DFT results

Task: estimate the DD-PBE0 result for interstitial F in amorphous In-Ga oxide (In:Ga = 1:1) (at a site where it rests at charge -1 as a fluoride ion, with F bonded to Ga at 2.02 Å, Ga at 2.06 Å, In at 2.40 Å, Fermi level at the conduction band minimum, against ½F2) (remark: a learned potential made the glass; not checked against measurements; one site in one model).
Answer: formation energy (charge -1) -3.31 eV

Q: What does hybrid DFT (HSE06) give for Cl interstitial in amorphous InGaZnO4 (at a site where it rests at charge -1 as a chloride ion, with Cl bonded to Zn at 2.48 Å, Zn at 2.55 Å, Zn at 2.57 Å, Fermi level at the conduction band minimum, against ½Cl2) (remark: a learned potential made the glass; not checked against measurements; one site in one model)?
A: The formation energy (charge -1) is -0.37 eV.

Task: estimate the rev-vdW-DF2 result for Mo((CH3)3CN)2(CH3NCH2)(N(CH3)2) adsorbed on Mo(110) precovered with 4.6 CN per nm² (1.75 nm² cell) (remark: this method missed its lab check on clean surfaces; the layer rearranges into a higher form than its reference, and a lower one may exist).
Answer: formation energy (against Mo(s), CH4(g), NH3(g) and H2(g)) 8.32 eV and change in adsorption energy from the clean surface (positive if weaker) 2.67 eV

Q: What does rev-vdW-DF2 give for Ir(C2H4)Cl2(ads) on Ir(111) (remark: this method missed its lab check; some starts fell apart, so it may be short-lived)?
A: The formation energy (against Ir(s), CH4(g), HCl(g) and H2(g)) is 0.46 eV.

Task: estimate the RPBE//rev-vdW-DF2 result for Cu(cyclo[CCH2CH2CHCHCH2CH2CH])(hfac) adsorbed on Al-terminated θ-CuAl2(001) (hfac: hexafluoroacetylacetonate) (remark: the same calculation in rev-vdW-DF2 missed its lab check; the surface itself rearranges).
Answer: formation energy (against Cu(s), CH4(g), H2O(g), HF(g) and H2(g)) 19.97 eV

Q: What does RPBE//rev-vdW-DF2 give for CH3C(CH3)CH3(ads) on Ru(0001) (remark: the same calculation in rev-vdW-DF2 missed its lab check)?
A: The formation energy (against CH4(g) and H2(g)) is 3.77 eV.

Task: estimate the optB88-vdW//rev-vdW-DF2 result for CH3NCH adsorbed on Si-terminated CoSi2(111) (remark: the same calculation in rev-vdW-DF2 missed its lab check).
Answer: formation energy (against CH4(g), NH3(g) and H2(g)) 1.88 eV

Q: What does rev-vdW-DF2 give for NH2NH adsorbed on Rh(111) with a precoverage of 3.0 CH2CHCH2 nm⁻² (1.01 nm² cell) (remark: this method missed its lab check on clean surfaces)?
A: The formation energy (against NH3(g) and H2(g)) is 0.92 eV and the change in adsorption energy from the clean surface (positive if weaker) is 0.47 eV.

Q: What does hybrid DFT (HSE06) give for a Si vacancy near the interface of HfO2/SiO2 on Si0.75Ge0.25(001) strained to Si (7.3 Å into the Si0.75Ge0.25 from interface 1, the upper (001) face of Si0.75Ge0.25 against SiO2, at a site bonded to 2 Ge + 2 Si, Fermi level at the VBM of Si0.75Ge0.25, against Si) (remark: one site in one model; not converged with the cell's size; not checked against measurements)?
A: The formation energy (charge 0) is 3.48 eV, the formation energy (charge -1) is 3.84 eV and the formation energy (charge -2) is 4.56 eV.

Q: What does optB88-vdW//rev-vdW-DF2 give for PF* on Si-terminated t-MoSi2(112) (remark: the same calculation in rev-vdW-DF2 missed its lab check)?
A: The formation energy (against HF(g), PH3(g) and H2(g)) is -1.06 eV.

Task: estimate the optB88-vdW//rev-vdW-DF2 result for the Mo2N(001) slab (β phase, Mo/N termination) with MoO(NH3)Cl2 adsorbed (remark: the same calculation in rev-vdW-DF2 missed its lab check; some starts fell apart, so it may be short-lived).
Answer: formation energy (against Mo(s), HCl(g), NH3(g), H2O(g) and H2(g)) -5.49 eV

Q: What does DFT (r2SCAN) give for interstitial O2 in a-InGaZnO with In:Ga:Zn = 2:1:1 (at a site beside a void where it rests at charge 0 as a triplet O2 molecule, with O bonded to Zn at 2.43 Å, and O bonded to no metal, Fermi level at the conduction band minimum, against O2 gas) (remark: a learned potential made the glass; not checked against measurements, and a related check on crystals missed; without dispersion; one site in one model; in a larger cell the conduction band may take its electrons)?
A: The formation energy (charge -1) is 0.19 eV.

Task: estimate the rev-vdW-DF2 result for SiHCl(ads) on Cu(111) (remark: this method missed its lab check).
Answer: formation energy (against SiH4(g), HCl(g) and H2(g)) -1.10 eV

Q: What does HISS give for N_O in amorphous In-Ga-Zn-O (In:Ga:Zn = 3:1:2) (at an O site originally bonded to In at 2.10 Å, In at 2.18 Å, In at 2.21 Å, In at 2.27 Å, Fermi level at the conduction band minimum, against ½N2 and ½O2) (remark: a learned potential made the glass; not checked against measurements, and a related check on crystals missed; one site in one model; includes a lasting rearrangement of the glass)?
A: The formation energy (charge +1) is 6.07 eV.

Task: estimate the hybrid DFT (HSE06) result for Cl_O in amorphous In-Ga-Zn-O (In:Ga:Zn = 1:3:6) (at an O site originally bonded to Ga at 1.82 Å, Zn at 1.87 Å, Zn at 1.94 Å, Fermi level at the conduction band minimum, against ½Cl2 and ½O2) (remark: a learned potential made the glass; not checked against measurements; one site in one model).
Answer: formation energy (charge +1) 2.24 eV

Task: estimate the DFT (r2SCAN) result for N_O in amorphous In-Ga-Zn-O (In:Ga:Zn = 2:1:3) (at an O site originally bonded to Zn at 1.98 Å, Zn at 2.08 Å, In at 2.17 Å, In at 2.22 Å, Fermi level at the conduction band minimum, against ½N2 and ½O2) (remark: a learned potential made the glass; not checked against measurements, and a related check on crystals missed; one site in one model).
Answer: formation energy (charge +1) 5.62 eV and formation energy (charge -1) 4.42 eV